DFT results

clean 2×2 adatom–rest-atom reconstructed Si(111), etch step SF6(g) → 2 F (each on 1 Si) + SF4 (near the surface, with no covalent bond to it), with the surface's Si-Si parted (SF6 breaking its S-F bond), 1.54 nm² slab cell by transition-state theory on RPBE//r2SCAN+rVV10 (remark: not checked against measurements) => log10 of the rate of crossing the barrier in s⁻¹ (from the gas at 1 Torr, per free site, 25 °C) -1.9, log10 of the rate of crossing the barrier in s⁻¹ (from the gas at 1 Torr, per free site, 250 °C) 0.5, log10 of the rate of crossing the barrier in s⁻¹ (from the gas at 1 Torr, per free site, 600 °C) 2.1
Ge(100)-2×1 with the dangling bond of every dimer atom saturated by one H, etch step (*Ge)2(*GeH)Ge(OCH3) + H2O(g) → (*Ge)2Ge(OCH3)(OH) + *GeH2 (H2O breaking the Ge-Ge dimer bond), A_cell = 1.28 nm² by transition-state theory on HSE06-D3(BJ)//r2SCAN+rVV10 with a ωB97M-V cluster correction (remark: r2SCAN+rVV10 missed its lab check on barriers) => log10 of the rate of crossing the barrier in s⁻¹ (from the gas at 1 Torr, per free site, 25 °C) -14.5, log10 of the rate of crossing the barrier in s⁻¹ (from the gas at 1 Torr, per free site, 250 °C) -7.1, log10 of the rate of crossing the barrier in s⁻¹ (from the gas at 1 Torr, per free site, 600 °C) -3.0, log10 of the rate constant of crossing the barrier in s⁻¹ (from the adsorbed state, 25 °C) -10.7, log10 of the rate constant of crossing the barrier in s⁻¹ (from the adsorbed state, 250 °C) -0.9, log10 of the rate constant of crossing the barrier in s⁻¹ (from the adsorbed state, 600 °C) 4.3
amorphous Si3N4 with 4.3 NH2 and 4.3 NH per nm², etch step (*N)SiF3 + HF(g) → *NH + SiF4(g) (HF breaking the last Si-N back bond; once the site has reacted with 2 HF), at the Si that starts bonded to F at 1.57, F at 1.58, F at 1.59 and N at 1.68 Å, whose 1.68 Å bond breaks, 1.16 nm² cell by transition-state theory on HSE06-D3(BJ)//r2SCAN+rVV10 (remark: r2SCAN+rVV10 missed its lab check on barriers; a higher saddle may lie on the way; its edge-sharing tetrahedra may be unusually reactive; one patch of a glass that a learned potential made; one site of one small amorphous model; the reference surface relaxed to a lower form; the surface is metastable, as it has a lower form) => log10 of the rate of crossing the barrier in s⁻¹ (from the gas at 1 Torr, per free site, 250 °C) -7.3, log10 of the rate of crossing the barrier in s⁻¹ (from the gas at 1 Torr, per free site, 600 °C) -3.3, log10 of the rate constant of crossing the barrier in s⁻¹ (from the adsorbed state, 25 °C) -17.2, log10 of the rate constant of crossing the barrier in s⁻¹ (from the adsorbed state, 250 °C) -4.6, log10 of the rate constant of crossing the barrier in s⁻¹ (from the adsorbed state, 600 °C) 2.2
clean (110) AlAs, reaction H2S(g) → SH* + H* (dissociative adsorption; SH goes to the Al atom and H to the As atom) at two bonded surface atoms (bare Al and bare As), A_cell = 1.36 nm² by transition-state theory on HSE06-D3(BJ)//r2SCAN+rVV10 (remark: r2SCAN+rVV10 missed its lab check on barriers) => log10 of the rate of crossing the barrier in s⁻¹ (from the gas at 1 Torr, per free site, 400 °C) 4.2, log10 of the rate of crossing the barrier in s⁻¹ (from the gas at 1 Torr, per free site, 550 °C) 4.0, log10 of the rate of crossing the barrier in s⁻¹ (from the gas at 1 Torr, per free site, 700 °C) 3.8, log10 of the rate constant of crossing the barrier in s⁻¹ (from the adsorbed state, 400 °C) 6.7, log10 of the rate constant of crossing the barrier in s⁻¹ (from the adsorbed state, 550 °C) 7.9, log10 of the rate constant of crossing the barrier in s⁻¹ (from the adsorbed state, 700 °C) 8.8
clean Si(001)-(2×1) with the top three layers replaced by Ge, reaction SiH4(g) → SiH3* + H* (dissociative adsorption) at the two atoms of one dimer (bare Ge and bare Ge), in-plane supercell area 2.36 nm² by transition-state theory on HSE06-D3(BJ)//r2SCAN+rVV10 (remark: r2SCAN+rVV10 missed its lab check on barriers) => log10 of the rate of crossing the barrier in s⁻¹ (from the gas at 1 Torr, per free site, 400 °C) 1.1, log10 of the rate of crossing the barrier in s⁻¹ (from the gas at 1 Torr, per free site, 600 °C) 1.7, log10 of the rate of crossing the barrier in s⁻¹ (from the gas at 1 Torr, per free site, 800 °C) 2.2, log10 of the rate of crossing the barrier in s⁻¹ (from the gas at 1 Torr, per free site, 1000 °C) 2.5, log10 of the rate constant of crossing the barrier in s⁻¹ (from the adsorbed state, 400 °C) 6.4, log10 of the rate constant of crossing the barrier in s⁻¹ (from the adsorbed state, 600 °C) 7.7
F/SiO2(0001) (α-quartz, F coverage 9.7 nm⁻²), etch step (*O)SiF3 + H(g) → *O• + SiHF3(g) (H• breaking the last Si-O back bond, from the Si side; once the site has reacted with 1 HF), A_cell = 1.44 nm² by transition-state theory on rev-vdW-DF2//r2SCAN+rVV10 (remark: r2SCAN+rVV10 missed its lab check on barriers; a lower path may exist; semilocal DFT tends to lower or remove radicals' barriers) => log10 of the rate of crossing the barrier in s⁻¹ (from the gas at 1 Torr, per free site, 25 °C) -24.6, log10 of the rate of crossing the barrier in s⁻¹ (from the gas at 1 Torr, per free site, 250 °C) -11.8, log10 of the rate of crossing the barrier in s⁻¹ (from the gas at 1 Torr, per free site, 600 °C) -5.1
HfF4(100) surface, ligand transfer F* + CH3COOH → CH3COO* + HF, which hands CH3COO to a top Hf atom (originally bonded to 6 F), 1.52 nm² slab cell by transition-state theory on rev-vdW-DF2//r2SCAN+rVV10 (remark: r2SCAN+rVV10 missed its lab check on barriers; the products lie above the transition state) => log10 of the rate of crossing the barrier in s⁻¹ (from the gas at 1 Torr, per free site, 350 °C) 3.7, log10 of the rate constant of crossing the barrier in s⁻¹ (from the adsorbed state, 150 °C) 0.3, log10 of the rate constant of crossing the barrier in s⁻¹ (from the adsorbed state, 250 °C) 2.6, log10 of the rate constant of crossing the barrier in s⁻¹ (from the adsorbed state, 350 °C) 4.2
clean InAs (110) facet, reaction Zn(CH3)2(g) → ZnCH3* + CH3* (dissociative adsorption; ZnCH3 goes to the As atom and CH3 to the In atom) at two bonded surface atoms (bare In and bare As), in-plane supercell area 1.57 nm² by transition-state theory on RPBE//r2SCAN+rVV10 (remark: r2SCAN+rVV10 missed its lab check on barriers) => log10 of the rate of crossing the barrier in s⁻¹ (from the gas at 1 Torr, per free site, 400 °C) -2.4, log10 of the rate of crossing the barrier in s⁻¹ (from the gas at 1 Torr, per free site, 550 °C) -1.5, log10 of the rate of crossing the barrier in s⁻¹ (from the gas at 1 Torr, per free site, 700 °C) -0.9
clean GaSb (110) facet, reaction H2S(g) → SH* + H* (dissociative adsorption; SH goes to the Ga atom and H to the Sb atom) at two bonded surface atoms (bare Ga and bare Sb), in-plane supercell area 1.58 nm² by transition-state theory on RPBE//r2SCAN+rVV10 (remark: r2SCAN+rVV10 missed its lab check on barriers) => log10 of the rate of crossing the barrier in s⁻¹ (from the gas at 1 Torr, per free site, 400 °C) -3.9, log10 of the rate of crossing the barrier in s⁻¹ (from the gas at 1 Torr, per free site, 550 °C) -2.7, log10 of the rate of crossing the barrier in s⁻¹ (from the gas at 1 Torr, per free site, 700 °C) -1.9
hydroxylated hexagonal La2O3(0001) (10.0 OH nm⁻²), reaction O-La(iPrCp)2* + H2O → O-La(iPrCp)(OH)* + iPrCpH (co-reactant's ligand exchange; following O-H* + La(iPrCp)3 → O-La(iPrCp)2* + iPrCpH; the grafted La is bonded to one O and two OH of the surface), in-plane supercell area 1.20 nm² by transition-state theory on ωB97M-V//r2SCAN+rVV10 (remark: r2SCAN+rVV10 missed its lab check on barriers; the barrier may be largely the molecule's release from another site; the products lie above the transition state) => log10 of the rate of crossing the barrier in s⁻¹ (from the gas at 1 Torr, per free site, 100 °C) 0.0, log10 of the rate of crossing the barrier in s⁻¹ (from the gas at 1 Torr, per free site, 200 °C) 0.5, log10 of the rate of crossing the barrier in s⁻¹ (from the gas at 1 Torr, per free site, 300 °C) 0.9, log10 of the rate of crossing the barrier in s⁻¹ (from the gas at 1 Torr, per free site, 400 °C) 1.1, log10 of the rate constant of crossing the barrier in s⁻¹ (from the adsorbed state, 100 °C) 1.3, log10 of the rate constant of crossing the barrier in s⁻¹ (from the adsorbed state, 200 °C) 3.7
clean AlN(11-20), reaction GaCl3(g) → GaCl2* + Cl* (dissociative adsorption; GaCl2 goes to the Al atom and Cl to the N atom) at two bonded surface atoms (bare Al and bare N), 1.07 nm² cell by transition-state theory on RPBE//r2SCAN+rVV10 (remark: r2SCAN+rVV10 missed its lab check on barriers) => log10 of the rate of crossing the barrier in s⁻¹ (from the gas at 1 Torr, per free site, 1100 °C) -1.4, log10 of the rate of crossing the barrier in s⁻¹ (from the gas at 1 Torr, per free site, 1350 °C) -0.9, log10 of the rate of crossing the barrier in s⁻¹ (from the gas at 1 Torr, per free site, 1600 °C) -0.5, log10 of the rate constant of crossing the barrier in s⁻¹ (from the adsorbed state, 1100 °C) 3.8, log10 of the rate constant of crossing the barrier in s⁻¹ (from the adsorbed state, 1350 °C) 5.3, log10 of the rate constant of crossing the barrier in s⁻¹ (from the adsorbed state, 1600 °C) 6.4
amorphous Al2O3 (7.2 F nm⁻²), ligand transfer F* + NbCl5 → Cl* + NbFCl4, which hands Cl to a top Al atom (originally bonded to 2 O and 2 F), 1.11 nm² slab cell by transition-state theory on rev-vdW-DF2//r2SCAN+rVV10 (remark: r2SCAN+rVV10 missed its lab check on barriers; a higher saddle may lie on the way; one patch of a glass that a learned potential made; the products lie above the transition state; the surface is metastable, as it has a lower form) => log10 of the rate of crossing the barrier in s⁻¹ (from the gas at 1 Torr, per free site, 250 °C) 3.9, log10 of the rate of crossing the barrier in s⁻¹ (from the gas at 1 Torr, per free site, 350 °C) 3.3, log10 of the rate constant of crossing the barrier in s⁻¹ (from the adsorbed state, 150 °C) 5.3, log10 of the rate constant of crossing the barrier in s⁻¹ (from the adsorbed state, 250 °C) 6.7, log10 of the rate constant of crossing the barrier in s⁻¹ (from the adsorbed state, 350 °C) 7.7